Computed values

* ordered GaTe₀.₂₅Se₀.₅S₀.₂₅ (space group Cm, No. 8), +2.4% biaxial strain in the (001) plane, other dimensions held: LDA strain energy 7.530 meV atom⁻¹, mean in-plane stress σ∥ (positive = tensile) 2.317 GPa